Within rev-vdW-DF2, Al-terminated γ-TiAl(110) with one Ti atom replaced by As at a depth of 1.3 Å (indices given with respect to the four-atom unit cell) is found to have a height of the arsenic atom over the uppermost atoms of the pristine surface of -1.00 Å, an As offset from the lattice site of 0.31 Å, a distance between As and the closest Ti atom of 2.64 Å, a distance between As and the closest Al atom of 2.77 Å, an atoms-in-molecules (AIM) charge of arsenic of -1.41 e and a greatest distance moved by a host atom of 0.20 Å. Within DFT-r2SCAN, an In atom (bonded to 6 O; 2.69 Å from the defect) at interstitial H (charge -1; as H on metal; nearest metals Ga at 1.8 Å, In at 1.9 Å, In at 2.7 Å, Ga at 2.9 Å and Ga at 3.4 Å) in amorphous In-Ga-O with In:Ga = 1:2 (remark: such values missed their lab check, which had only other elements; a learned potential made the glass; usually not the lowest form at this charge) is found to have a ¹¹⁵In quadrupolar coupling constant C_Q of 187 MHz and an electric-field-gradient (EFG) asymmetry η of 0.78. Within rev-vdW-DF2, the reaction NiI* → Ni* + I* on Ni/Si-terminated NiSi(111) is found to have a Ni-I bond length in the transition state (breaking bond) of 3.10 Å, an imaginary frequency of the transition state (magnitude, rigid slab) of 49 cm⁻¹, a transition-state net Bader charge of the adsorbate of -0.50 e and a ΔZPE‡ (forward) of -0.01 eV. A surface O atom (bonded to H and 3 Y; level with the surface's top heavy atom; one of 3 alike) of hydroxylated bixbyite Y2O3(111), with 3.1 bridging OH per nm² was studied in PBEsol ΔSCF on r2SCAN+rVV10 geometries (remark: its lab check passed, but had no case like this), where its O 1s XPS binding energy on the vacuum scale with single-line experimental calibration equals 535.34 eV and its O 1s chemical shift referenced to the substrate's own O 1s line equals 2.20 eV. Ti(CH3CH(CH3)O)2 adsorbed on N/Ti-terminated TiN(100) was studied in rev-vdW-DF2, where its smallest bond length between Ti of the adsorbate and N of the surface equals 1.87 Å, its d_min(Ti_ads-Ti_surf) equals 2.90 Å, its smallest bond length between O of the adsorbate and Ti of the surface equals 2.21 Å, its C–C bond length in the adsorbate equals 1.52 Å, its d_max(Ti-O) within the adsorbate equals 1.92 Å and its adsorbate C–O bond length equals 1.42 Å. Within transition-state theory on r2SCAN+rVV10, the reaction Te (adatom) + Si (top layer) → Te (top layer) + Si (adatom) (an adatom's exchange into the top layer) on clean Si(001)-2×1 with +1.5% in-plane biaxial strain (2.44 nm² supercell) (remark: not checked against measurements; a bare dimer is flat rather than buckled in some state; a lower path may exist; a structure isn't fully relaxed; on this stretched face a flat dimer may be lower) is found to have a decadic logarithm of the kinetic constant for passing over the barrier, k in s⁻¹, at 400 °C of -4.6, a decadic logarithm of the kinetic constant for passing over the barrier, k in s⁻¹, at 600 °C of -0.5, a decadic logarithm of the kinetic constant for passing over the barrier, k in s⁻¹, at 800 °C of 2.1 and a decadic logarithm of the kinetic constant for passing over the barrier, k in s⁻¹, at 1000 °C of 3.9. Within r2SCAN + Boltzmann transport with a constant mean free path, CuBaSb (P6_3/mmc, hexagonal) (DFT-r2SCAN optimised crystal structure) (remark: this method missed its lab check; without dispersion, so weakly bound layers or chains may lie too far apart; its Fermi surface is small, so slight doping could change this greatly; it has a gap, or nearly one, in some functional, so may be no metal; the mean Hall coefficient's sign depends on the scattering that is assumed; the bands' parts of the mean Hall coefficient nearly cancel, so unequal scattering could change even its sign; so anisotropic that a polycrystal's value can lie far from the mean) is found to have an ordinary R_H (B ∥ a, B → 0, 295 K) of -156 ×10⁻¹⁰ m³/C, a R_H (ordinary, B → 0, B ∥ c, T = 295 K, negative if electron-like) of 183 ×10⁻¹⁰ m³/C and an orientationally averaged weak-field ordinary Hall coefficient at 295 K of -42.9 ×10⁻¹⁰ m³/C. polar o-HfO2 with 6.25% of the cations replaced by Gd and 1.56% of the O sites left vacant as compensation ((001) film, -2% biaxial strain, one Hf30Gd2O63 SQS) was studied in HSE06 on r2SCAN+rVV10 geometries (remark: not checked against measurements; 4f levels left out), where its calculated bandgap (counting any defect levels) equals 4.89 eV. the aqueous cleavage of the Si-O bond of Si(OH)3-OH by NH2OH (by its O) (3 additional explicit water molecules, 1 M etchant, associative mechanism) was studied in DLPNO-CCSD(T)/CBS//B3LYP-D4 plus ωB97M-V/SMD solvation (remark: this method missed its lab check), where its G(reactant complex) − G(separated reactants) at 25 °C equals 26.4 kJ mol⁻¹, its ΔG‡(TS1) vs. separated reactants (Si–O formation, 25 °C) equals 54.2 kJ mol⁻¹, its Gibbs free energy of the first intermediate (adduct) relative to the separated reactants at 25 °C equals 41.0 kJ mol⁻¹, its free energy of the hydrogen-transfer transition state TS2 with respect to the isolated reactants at 25 °C equals 78.6 kJ mol⁻¹, its ΔG(separated reactants → adduct Int2) at 25 °C equals 72.3 kJ mol⁻¹ and its G_rel of the product complex (25 °C, reference: infinitely separated reactants) equals 28.3 kJ mol⁻¹. Within DFT-HSE06, an indium substitutional neighboring a tin substitutional in diamond cubic Si (Fd-3m, cubic) (charge 0, spin 1/2, about C3v symmetry, nucleus: Si with 3 Si at 2.33 to 2.35 Å and 1 In at 2.51 Å, 4.14 Å from the atom with the most spin, mean of 3 alike) (remark: the isotropic part lacks core polarization) is found to have an A_iso(²⁹Si) of -0.46 MHz and an anisotropic part b of the silicon-29 hyperfine interaction (where A∥ = a + 2b) of -3.84 MHz. hcp Ru(11-20) with a flat, clean surface (primitive surface unit cell) was studied in r2SCAN + Boltzmann transport (remark: this method missed its lab check), where its non-specularity 1 − p of electron scattering (0 if specular) equals 0.639, its excess resistivity × film thickness per surface, thick-film limit, mean over current directions equals 4.92 μΩ cm nm, its Δρ·d per surface, thick-film limit, I ∥ [0001] equals 2.64 μΩ cm nm, its Δρ·d per surface, thick-film limit, I ∥ [1-100] equals 7.20 μΩ cm nm, its diffuse fraction (1 − p) for the unrelaxed atomic positions, 0 for mirror-like reflection equals 0.638 and its slope of film resistivity versus inverse thickness per surface, thick-film limit, if surface scattering were fully diffuse equals 7.70 μΩ cm nm. Within PBE0-D3(BJ)//ωB97X-D3(BJ), the gas-phase dissociative ionization e⁻ + BCl(OH2) → B(OH2)⁺ + Cl + 2 e⁻ (remark: not checked against measurements) is found to have a 0 K thermochemical threshold energy of 11.44 eV. interstitial H near the interfaces of Hf0.5Zr0.5O2 on an interfacial SiO2 layer on Si(001) (1.5 Å into the amorphous Hf0.5Zr0.5O2 from interface 3, the second interface of SiO2 with Hf0.5Zr0.5O2, bonded to 1 O at charge +1, bonded to 1 Hf at charge -1) was studied in DFT-HSE06 (remark: one site in one model; one charge is only metastable; this method missed its lab check; includes rebonding), where its mass-weighted displacement ΔQ between charge states 0 and -1 equals 11.4 amu^½ Å. a shorted capacitor of wurtzite Al0.67Sc0.33N (0001) between Al(111) electrodes (8 cation planes thick, ordered alloy with zigzag chains of the rarer cation, fcc Al strained to fit the film, abrupt single-domain model, with 1/3 N removed for each outermost cation at its top interface, polarized away from the top interface, at the interface that the polarization points toward) was studied in r2SCAN+rVV10 (remark: not checked against measurements), where its height of the first electrode layer above the film's outermost cations equals 2.69 Å, its corrugation of the electrode plane nearest the film equals 0.07 Å, its net Bader charge on the half of the electrode adjacent to the interface equals -2.88 e/nm², its ⟨q_Bader⟩ of the film's outermost N atoms equals -2.24 e and its maximum height of the film's N atoms above its outermost cation plane equals -0.52 Å. A freestanding 0.8-nm-thick (110)-oriented thin film of AlCo (Pm-3m, cubic) (4-atomic-layer slab, ordered Cl adsorption on the top side at a coverage of 8.9 × 10¹⁴ atoms/cm², conduction along [1-10] at 300 K) was studied in DFT-PBEsol (remark: not checked against measurements; the adsorbed atoms are so close that they probably repel and overlap), where its ballistic conductance per unit width at E − E_F = -0.2 eV equals 5.11 G₀/nm, its ballistic conductance per unit width at E − E_F = -0.1 eV equals 4.19 G₀/nm, its ballistic conductance per unit width at E − E_F = +0.1 eV equals 3.28 G₀/nm and its ballistic conductance per unit width at E − E_F = +0.2 eV equals 2.99 G₀/nm. Within DFT-r2SCAN, an O atom (of a hydroxyl; neighbours Zn at 1.95 Å (which has 4 O), Zn at 2.24 Å (5 O), In at 2.25 Å (6 O); H at 0.967 Å; 0.97 Å from the defect) at interstitial H (charge -1; as a hydroxyl; nearest metals Zn at 2.4 Å, Zn at 2.4 Å, In at 2.5 Å, Ga at 2.6 Å and In at 2.6 Å) in melt-quenched amorphous InGaZnO4 (quench rate 270 K/ps) (remark: such values missed their lab check; a learned potential made the glass; metals trap two of the electrons, and in HSE06 such forms are almost never as stable as charge +1) is found to have a ¹⁷O quadrupolar coupling constant C_Q of -6.27 MHz and an electric-field-gradient (EFG) asymmetry η of 0.29. Within r2SCAN+rVV10, 1,2,4-triazole adsorbed on bare β-Mo2N(001) (adsorbed without dissociation, 0.69/nm²) (remark: the surface is metastable, as it has a lower form) is found to have a net charge of the adsorbed species by Bader partitioning of -0.97 e and an adsorption-induced work function change of -0.09 eV. An In atom (neighbours O at 2.08, 2.11, 2.14, 2.18 and 2.30 Å; nearest metal In at 3.21 Å; 2.23 Å from the defect) at an O vacancy (charge +1; the missing O was bonded to 4 In; nearest metals In at 1.9 Å, In at 2.2 Å, In at 2.2 Å, In at 2.7 Å and In at 4.0 Å) in amorphous In2O3 was studied in HSE06 on r2SCAN geometries (remark: not checked against measurements; a learned potential made the glass; it may ionize in a larger cell; this method's Ga and In couplings were 30 to 70% too small in two measured radicals; the isotropic part lacks core polarization; this form is never the stable one in HSE06), where its isotropic part of the ¹¹⁵In hyperfine tensor equals 87.0 MHz, its ¹¹⁵In HFCC (smallest-magnitude principal component) equals 78.0 MHz, its principal value of A(¹¹⁵In) with the second-largest magnitude equals 80.0 MHz and its largest-magnitude eigenvalue of the In-115 hyperfine matrix equals 103 MHz. Within RPBE//rev-vdW-DF2, TiSi2(s) formation via TiBr4(g) + 6 SiHCl3(g) → TiSi2(s) + 4 SiCl4(g) + 4 HBr(g) + 2 HCl(g) (remark: this method missed its lab check, putting depositions too far uphill) is found to have an E_elec(products) − E_elec(reactants) of 5.04 eV, a reaction free energy at 200 °C with each gas at 1 bar of 3.46 eV, a reaction free energy at 300 °C with each gas at 1 bar of 3.17 eV and a reaction free energy at 400 °C with each gas at 1 bar of 2.88 eV. gaseous WF3Cl2 (name: dichlorotrifluorotungsten) was studied in B2GP-PLYP-D3(BJ)//ωB97X-D3(BJ) (remark: not checked against measurements), where its vertical IE equals 9.01 eV, its ionization energy (adiabatic) equals 8.64 eV, its vertical electron affinity equals 2.18 eV, its adiabatic electron affinity (AEA) equals 2.89 eV and its anion vertical detachment energy equals 3.37 eV. The coherent twin boundary on (111) in Al (Fm-3m) was studied in LDA on r2SCAN geometries (remark: not checked against measurements), where its planar fault energy equals 57.2 mJ/m². Within ωB97M-V//r2SCAN+rVV10, NH3 on InP(100) (2×2) with P dimers each bearing a single H (adsorbed without dissociation, 0.72/nm²) (remark: not checked against measurements) is found to have an E_ad (negative values indicate attraction to the surface) of -0.49 eV. the surface reaction Ta(CH3CH(CH2)CH3)F4(ads) + H(ads) → TaF4(ads) + CH3CH(CH3)CH3(ads) on aluminum-terminated Al3Ta(110) was studied in harmonic transition-state theory on rev-vdW-DF2 (remark: this method missed its lab check on barriers; a lower minimum lies just before the saddle), where its log10 of the forward rate constant in s⁻¹ at 200 °C, per site at unit coverages equals 9.9, its log10 of the forward rate constant in s⁻¹ at 300 °C, per site at unit coverages equals 10.6 and its log10 of the forward rate constant in s⁻¹ at 400 °C, per site at unit coverages equals 11.0. Within optB88-vdW//rev-vdW-DF2, Al(N(CH3)2)2Cl adsorbed on Al-terminated Al3Ti(110) (remark: the same calculation in rev-vdW-DF2 missed its lab check) is found to have an adsorption energy, with more negative values meaning stronger binding of -2.85 eV and a formation energy referenced to solid Al and gas-phase CH4, NH3, HCl and H2 of -0.98 eV.